Q: What does r²SCAN+rVV10 give for the reaction (O)2Zr(C5H5)(NMe2)* + H2O → (O)2Zr(C5H5)(OH)* + HNMe2 (co-reactant's ligand exchange; following O-H* + ZrCp(NMe2)3 → O-Zr(C5H5)(NMe2)2* + HNMe2 and then O-H* + O-Zr(C5H5)(NMe2)2* → (O)2Zr(C5H5)(NMe2)* + HNMe2; the grafted Zr is bonded to three O of the surface) on hydroxylated monoclinic ZrO$_{2}$($\bar{1}$11) with 4.5 bridging OH/nm² (1.33 nm² surface cell) (remark: this method missed its lab check on barriers)?
A: The E$_{a}$ from the adsorbed state is 0.81 eV, the energy of the transition state above the separated reactants is -0.36 eV, the energy barrier of the reverse surface reaction, from adsorbed products is 1.35 eV and the overall activation energy, largest rise from any state to a later one, with desorption included is 1.33 eV.

Q: What does scalar-relativistic r²SCAN give for the nitrogen–calcium neutral-atom pair in isolation (lowest-energy spin-unrestricted solution found)?
A: The expectation value of S² at a separation of 0.35 Å is 0.75, the expectation value of S² at a separation of 0.4 Å is 0.75, the expectation value of S² at a separation of 0.45 Å is 0.75, the expectation value of S² at a separation of 0.6 Å is 0.75, the expectation value of S² at a separation of 0.7 Å is 0.75 and the expectation value of S² at a separation of 0.8 Å is 0.75.

Task: estimate the r²SCAN+rVV10 result for EtSH adsorbed on Si(111), with one Cl on each top Si atom (0.87 intact molecules per nm²).
Answer: surface preparation energy (distortion to the adsorption geometry) 0.00 eV, E$_{def}$(adsorbate) 0.00 eV, E$_{int}$ between the deformed adsorbate and surface -0.26 eV and ΔE$_{c}$,nl on adsorption (nonlocal dispersion term) -0.17 eV

Task: estimate the HSE06 ΔSCF on r²SCAN+rVV10 geometries result for an O atom (bonded to C, and to Hf of the surface; O-C 1.17 Å, O-surface Hf 2.49 Å; one of 2 alike) of intact adsorbed W(CO)6 on hydroxylated m-HfO$_{2}$($\bar{1}$11) with terminal and bridging OH coverages of 2.3 and 2.3 nm⁻² (at a coverage of 0.76/nm²) (remark: its lab check passed, but had no case like this; a bond of the surface opens).
Answer: O 1s binding energy (referenced to the vacuum level of the adsorbate-free surface, calibrated to one measured line) 538.11 eV and ΔE$_{B}$(O 1s) relative to the substrate line 2.91 eV

Task: estimate the rev-vdW-DF2 result for C in place of one Si atom 4.1 Å below the Si-terminated NbSi2(10-12) surface.
Answer: height of the carbon atom over the uppermost atoms of the pristine surface -4.12 Å, C displacement from the ideal lattice site 0.23 Å, minimum C–Nb interatomic distance 2.27 Å, minimum C–Si interatomic distance 2.53 Å, C Bader charge -1.11 e and maximum atomic displacement d$_{max}$ in the host 0.33 Å

Task: estimate the r²SCAN+rVV10 result for a full inhibitor layer of benzenethiol (bound by PhSH + NH2* → C6H5S* + NH3) on amorphous Si$_{3}$N$_{4}$ surface with 4.3 NH$_{2}$ nm⁻² and 4.3 NH nm⁻² (inhibitor coverage 3.4 nm⁻² (molecules), 1.16 nm² cell) (remark: one patch of a glass that a learned potential made; the slab has a lower form; this layer may not form).
Answer: highest occupied level of the slab relative to vacuum -5.20 eV and conduction-band edge of the slab with respect to the vacuum level -1.67 eV

Task: estimate the r²SCAN+rVV10 result for AlCl3 adsorbed on bare MgO(100) (coverage 0.71 per nm², intact) (remark: not checked against measurements).
Answer: E$_{ads}$ (vs. ½ Al$_{2}$Cl$_{6}$) -2.19 eV

Q: What does r²SCAN+rVV10 give for antipolar o-HfO$_{2}$ (Pbca) with 12.5% B cation substitution compensated by 3.12% vacancies on the O sublattice (zero stress, one Hf$_{28}$B$_{4}$O$_{62}$ special quasirandom structure (SQS))?
A: The average AIM (Bader) charge of B is 2.42 e, the average AIM (Bader) charge of Hf is 2.73 e and the average AIM (Bader) charge of O is -1.39 e.

Q: What does RPBE give for Be on Ni's site in MnP-type NiSi (Pnma) (remark: not checked against measurements)?
A: The P$_{min}$, lowest principal value of the elastic dipole tensor P$_{ij}$ (P > 0 for expansion) is -1.7 eV, the middle principal value of the elastic dipole tensor P$_{ij}$ (positive = expands the crystal) is -0.1 eV and the highest principal component of the elastic dipole tensor, P$_{max}$ (positive for expansion of the host) is 1.7 eV.

Q: What does binary-encounter-Bethe (BEB) theory on Hartree-Fock orbitals with an ωB97M-V threshold give for gaseous V(NMe2)3 (name: tris(dimethylamido)vanadium) (remark: not checked against measurements; Hartree-Fock's electronic state may differ from DFT's)?
A: The Maxwellian electron-impact ionization rate coefficient at T$_{e}$ = 2 eV is 1.1e-15 m³/s, the Maxwellian electron-impact ionization rate coefficient at T$_{e}$ = 3 eV is 6.5e-15 m³/s, the Maxwellian electron-impact ionization rate coefficient at T$_{e}$ = 5 eV is 3.7e-14 m³/s and the Maxwellian electron-impact ionization rate coefficient at T$_{e}$ = 10 eV is 1.8e-13 m³/s.

Task: estimate the ωB97M-V//ωB97X-D3(BJ) result for gaseous Os(OH)3⁻ (anion of: trihydroxoosmium) (remark: a ground state's spin is unsure).
Answer: lowest-energy spin multiplicity 1

Task: estimate the HSE06 ΔSCF on r²SCAN+rVV10 geometries result for a surface Si atom (bonded to 3 O, and to Cl of the adsorbate; 1.5 Å below the adsorbate-free surface's top heavy atom) beside reacted Si2Cl6 (split into Cl5Si2 (on O) and Cl (on Si)) on dried amorphous SiO2, with strained, exposed Si and 1.4 free OH per nm² (coverage 0.69 per nm²) (remark: its lab check passed, but had no case like this; one small patch, and a learned potential made the glass; the surface is metastable, as it has a lower form; other products may be lower).
Answer: Si 2p3/2 binding energy (referenced to the vacuum level of the adsorbate-free surface, calibrated to one measured line) 109.12 eV and ΔE$_{B}$(Si 2p3/2) relative to the substrate line 0.27 eV

Task: estimate the PBEsol result for the band of the bend of OH bonded to two Al (the highest in wavenumber of 3 such; one mode per cell) at the reacting site after the step O-H* + Hf(OMe)4 → O-Hf(OMe)3* + MeOH on hydroxylated alpha-Al$_{2}$O$_{3}$ (0001) carrying 15.3 × 10¹⁴ bridging OH/cm² (cell area 1.4 nm²) (remark: not checked against measurements; the product may have lower forms; rough, from few k-points).
Answer: IR intensity per cell summed over both in-plane directions 89 km/mol

Task: estimate the harmonic transition-state theory on RPBE//rev-vdW-DF2 result for the surface reaction Al(CH$_{3}$CH(CH$_{2}$)CH$_{3}$)I2(ads) → AlI$_{2}$(ads) + CH$_{3}$CH(CH$_{2}$)CH$_{3}$(ads) on the Al termination of Al$_{3}$Ta(110) (remark: no saddle was found on the path).
Answer: log10 of the forward rate coefficient in s⁻¹ at 200 °C 10.6, log10 of the forward rate coefficient in s⁻¹ at 300 °C 11.2, log10 of the forward rate coefficient in s⁻¹ at 400 °C 11.6, log₁₀(k_−1/s⁻¹), reverse step, per site with θ = 1 for each reacting adsorbate, T = 300 °C 12.2 and log10 of the reactive uptake coefficient per gas-surface collision at T = 300 °C -0.1

Q: What does rev-vdW-DF2 give for the reaction CH3NH2* → CH3* + NH2* on Ni-terminated δ-Ni2Si(100) (axes b < a < c) (remark: not checked against measurements)?
A: The Δ$_{r}$E for separately adsorbed species is -0.12 eV.

Task: estimate the LAK on r²SCAN geometries result for an In atom (bonded to 6 O at 2.08 to 2.37 Å) in amorphous In$_{2}$O$_{3}$ (sample 2, generated by quenching, no defect introduced) (remark: such values missed their lab check, which had only other elements; a learned potential made the glass).
Answer: QCC C_Q for In-115 -231 MHz

Q: What does r²SCAN-D4/SMD//B3LYP-D4 give for the aqueous cleavage of the Si-H bond of Si-H on the dimer of a nine-atom cage cut from Si(100) and capped with H (a cluster model of silicon) by HF (3 additional explicit water molecules, 1 M etchant, direct pathway without adduct formation) (remark: this method missed its lab check)?
A: The Gibbs free energy of association of the separated reactants into the reactant complex at 25 °C is 28.3 kJ/mol, the free energy change at 25 °C from the separate reactants to the transition state for Si-F bond making, Si-H bond breaking and 3 H transfers is 103.4 kJ/mol and the Gibbs free energy of the product complex relative to the separated reactants at 25 °C is -18.2 kJ/mol.

Task: estimate the B2GP-PLYP-D3(BJ)//ωB97X-D3(BJ) result for the Re⁺ + I⁻ ion-pair channel in gas-phase electron–ReI collisions (remark: not checked against measurements; a ground state's spin is unsure).
Answer: thermochemical threshold at 0 K 6.89 eV

Q: What does HSE06 give for Cl occupying one O site in a stack of orthorhombic-phase Hf$_{0.5}$Zr$_{0.5}$O$_{2}$ between (111)-oriented TiN electrodes (interface 1, 1.6 Å from the electrode's outermost plane, site bonded to 3 Ti and 1 Zr, 6.3×10¹³ /cm²) (remark: one site in one model; the defect moves or rebonds away from this site; the oxide holds a little charge at the Fermi level; run without spin; only its sign was checked against measurements)?
A: The electron injection barrier shift (positive = EWF increase) is -0.02 eV.

Task: estimate the r²SCAN+rVV10 result for a single adatom of Cu on Mo(110) with one quarter of its top-layer sites taken by Ge (remark: not checked against measurements; the added element's arrangement is assumed).
Answer: hopping barrier along the easiest diffusion direction 0.456 eV and E$_{exch}$, barrier for swapping with a top-layer atom 0.721 eV

Q: What does r2SCAN give for a Ga atom (bonded to 5 O at 1.87 to 1.99 Å) in In-Ga-O in the amorphous phase (In:Ga at. ratio 1:2) (sample 2, generated by quenching, no defect introduced) (remark: such values missed their lab check; a learned potential made the glass)?
A: The ⁷¹Ga C_Q is -6.1 MHz and the η$_{Q}$ is 0.51.

Q: What does r²SCAN on r²SCAN+rVV10 geometries give for intact adsorbed NH2 on bare Cu(111) surface (at a coverage of 1.14/nm²)?
A: The work function with the adsorbate present is 4.42 eV.

Q: What does rev-vdW-DF2//r²SCAN+rVV10 give for the reaction HfCp(NMe2)3 → C11H22HfN3* + H* (by C-H scission; HfCp(NMe2)3 = (cyclopentadienyl)tris(dimethylamido)hafnium) at a full inhibitor layer of butanal (bound by butanal → C4H7O* + ½ H2; 3.8 per nm²), less one molecule per cell, on pristine Ru(0001) (1.57 nm² supercell) (remark: not checked against measurements)?
A: The saddle-point energy relative to the isolated reactants is -0.24 eV, the activation barrier relative to the adsorbed state is 0.50 eV, the change in transition-state energy due to the inhibitor (inhibited − uninhibited, most favorable site on each) is 2.09 eV and the reaction energy with the products still adsorbed, referenced to the separated reactants is -0.72 eV.

Task: estimate the r²SCAN+rVV10 result for a substrate-free SnO$_{2}$ film (tetragonal rutile, P42/mnm) with (101) orientation and 10 layers of cations (clean surface) (remark: not checked against measurements).
Answer: surface stress component parallel to the 4.75 Å lattice vector (positive = tensile) 2.97 N/m, surface stress f$_{⊥}$ (perpendicular to the 4.75 Å cell edge, positive for tension) 3.27 N/m and magnitude of the surface stress f$_{xy}$ (x along the 4.75 Å cell edge) 0.00 N/m